DFT results

ordered AlSe$_{0.5}$S$_{0.5}$ (space group P$\bar{6}$m2, No. 187)
functional: PET-OMat-S+D3(BJ) (machine-learned potential)
lowest Γ-point phonon frequency excluding acoustic modes (imaginary reported as negative): 25.97 1/cm

HfO$_6$PbSc$_2$ (space group Pmn2$_1$, No. 31)
functional: MACE-MPA-0 (machine-learned potential)
formation energy from the elements: -3.13 eV per atom

In4SiGe3O14 (space group R-3m), -3% uniaxial strain along [1-100], other dimensions held
functional: r2SCAN
effective mass of electrons: 0.24 m₀

AgAuSn (space group I4/mmm, No. 139), -1.5% strain applied along the [110] axis
functional: PBEsol
average lateral strain: 0.611 %

MoSe$_8$TaW$_2$ (space group P3m1, No. 156), (0001) in-plane biaxial strain of -2.4%
functional: PBE+D3(BJ)
cell length a: 3.238 Å
length of lattice vector c: 25.66 Å
ρ: 9.099 g/cm3
⟨d$_{NN}$⟩: 2.535 Å
shortest Se–neighbor distance in the first coordination shell: 2.520 Å
distance from selenium to the furthest atom in its first coordination sphere: 2.562 Å

AlV (space group P4/mmm, No. 123)
functional: LDA
volume: 13.5 Å3/atom

Ge$_2$NbO$_6$Sc (space group Amm2, No. 38), (001) in-plane biaxial strain of -3%
functional: PBEsol
calculated minimum vertical band gap: 2.822 eV

Zn2SbAsO7 (space group C2/m)
functional: SevenNet-l3i5 (machine-learned potential)
lowest Γ-point phonon frequency excluding acoustic modes (imaginary reported as negative): 30.11 1/cm